formula & space group & case & method & remark & result \\
\hline
gaseous SiCl(NH2)⁻ & - & doublet, anion of: amidochlorosilicon & ωB97X-D3(BJ) & - & q_Hirshfeld(Si) -0.30 e; q_Hirshfeld(Cl) -0.43 e; net Hirshfeld charge on the amido (NH2) group -0.27 e; Hirshfeld spin population on the Si atom 0.84; Hirshfeld spin population on the Cl atom 0.07; amido ligand spin population (Hirshfeld) 0.09 \\
Si(SiH3)2(OH)-SiH3 + HO2⁻ reaction in water (Si–Si bond oxidation, silicon cluster model) & - & 1 further explicit water, etchant at 1 mol/L, multistep oxidation & ωB97M-V/SMD//B3LYP-D4 & this method missed its lab check; with so few waters the separated reactants lie too high, so the etchant seems too reactive & ΔG of the reactant complex vs. separated reactants (25 °C) -11.2 kJ mol⁻¹; G_rel of the 1st TS (forming Si–O bond, 25 °C, zero at separated reactants) 12.6 kJ mol⁻¹; free energy ΔG of the reaction intermediate referenced to infinitely separated reactants (adduct, 25 °C) -9.9 kJ mol⁻¹; free energy of the product complex with respect to the isolated reactants at 25 °C -538.6 kJ mol⁻¹ \\
ZrO2 in the tetragonal P42/nmc phase & - & clamped to the polar phase's (111) plane at -3% biaxial strain, in its own lowest orientation & r2SCAN+rVV10 & this method missed its lab check; the tetragonal cell is distorted, and is tetragonal only on average & average clamped static dielectric constant 22.4; out-of-plane static dielectric constant (constant strain, fourfold axis ~55° from the surface normal) 15.2; lowest eigenvalue of the clamped static dielectric tensor 14.4; intermediate principal static dielectric constant at constant strain 18.5; largest eigenvalue of the static dielectric tensor at fixed strain 34.3 \\
amorphous Ga-Zn mixed oxide with a molar Ga-to-Zn ratio of 1:5 & - & O atom (bonded to 1 Ga and 3 Zn at 1.89 to 2.06 Å), defect-free, quenched sample 2 & r2SCAN with semicore states & such values missed their lab check; a learned potential made the glass & ¹⁷O quadrupolar coupling constant C_Q 2.21 MHz \\
bare monoclinic HfO2(-111) & - & C atom (bonded to 2 H, C and S) of intact adsorbed EtSH, coverage 0.76 per nm² & PBEsol ΔSCF on r2SCAN+rVV10 geometries & its lab check passed, but had no case like this; at best metastable, as a reacted form is lower & binding energy Eb of the carbon 1s level with respect to the vacuum level of the surface without adsorbates (calibrated to one measured line) 290.90 eV \\
a-InGaZnO4 (cooling rate 270 K/ps) & - & O atom (neighbours Zn at 1.92 Å (which has 3 O), Zn at 1.95 Å (4 O), Zn at 2.05 Å (5 O), In at 2.16 Å (6 O); 2.74 Å from the defect) at interstitial H (charge -1; as H on metal; nearest metals Zn at 1.7 Å, In at 1.8 Å, Ga at 2.5 Å, Zn at 3.3 Å and Zn at 3.3 Å) & DFT (r2SCAN) & such values missed their lab check; a learned potential made the glass; usually not the lowest form at this charge; the sign means little, as η is near 1 & ¹⁷O quadrupolar coupling constant C_Q 2.23 MHz; quadrupolar asymmetry parameter ηQ 0.89 \\
ScAl & Pm-3m, no. 221 & oxygen trapped by the scandium vacancy, O next to 2 Al and 3 Sc, including the vacancy's formation, O taken from O2 gas, removed Sc referred to the pure element & RPBE on rescaled r2SCAN geometries & not checked against measurements; a site further from the vacancy may bind it more & dissolution energy neglecting zero-point vibrations -3.02 eV; ZPE-corrected solution energy (ZPE from r2SCAN) -2.99 eV \\
rutile GeO2 & - & V_Ge, charge -2, spin 1, about Ci symmetry & hybrid DFT (HSE06) & - & total net spin on germanium atoms -0.04 electrons; total net spin on oxygen atoms 2.04 electrons \\
F-substituted AlN(0001) (3.0 NH2 replaced per nm², top Al initially 75% NH2-capped and 25% NH3-capped) & - & removal of one surface atom as AlF3(g), 1.00 nm² cell & RPBE//r2SCAN+rVV10 & not checked against measurements; an upper bound; the polar slab has an unscreened field & removal energy at the easiest site found, with any ligands taken from the surface 6.89 eV \\
monoclinic Ga2O3 & - & N_O-V_Ga, charge -1, spin 1/2, on the Ga site with 4 O at a mean 1.84 Å and the O site with 3 Ga at a mean 1.87 Å, about C1 symmetry, nucleus: Ga with 5 O at 1.92 to 2.01 Å and 1 N at 2.12 Å, part of the defect, 2.12 Å from the atom with the most spin & DD-PBE0 on HSE06 geometries & this charge is never the stable one; the isotropic part lacks core polarization & Fermi contact term for ⁶⁹Ga -51.8 MHz; ⁶⁹Ga anisotropic hyperfine parameter b (A∥ = a + 2b) -0.50 MHz \\
NbC & Fm-3m & Co migration by the vacancy mechanism, on C's site, paired with a vacancy of C & PBEsol on r2SCAN geometries & the same calculation in r2SCAN missed its lab check; the ideal crystal is unstable in this method & Ea for diffusion at constant cv 2.36 eV \\
surface reaction RhCl(CO)2_ads → Rh(CO)2_ads + Cl_ads on Rh(111) with 3.0 × 10¹⁴ cm⁻² of preadsorbed Cl & - & 1.01 nm² cell & rev-vdW-DF2 & this method missed its lab check on clean surfaces' barriers & activation barrier relative to the adsorbed reactant 0.45 eV; Ea,app (from the gas-phase reactant) -3.00 eV; difference in gas-referenced transition-state energy between the covered and clean surfaces (covered − clean) 0.34 eV \\